First-principles data

When monoclinic Si2GeN4 (P21/m, no. 11) ([010] axis strained uniaxially by -2%) is calculated with DFT-PBEsol (remark: doubtful), the mean electron mass is 0.54 electron masses. We ran DFT-PBE on cubic BP and found that its mean electron mass is 0.31 electron masses. Experiment gives it an electron mass of 0.67 m_e (zincblende, 300 K). We ran DFT-PBEsol on CaGeS2 (R-3m) and found that its mean electron mass is 0.28 electron masses. When 2H-SiC (P63mc, no. 186) ((10-10)-plane biaxial strain: -1.2%) is calculated with AM05, the mean electron mass is 0.35 electron masses. As measured, unstrained SiC (phase not stated) has an electron mass of 0.6 m_e (mean value).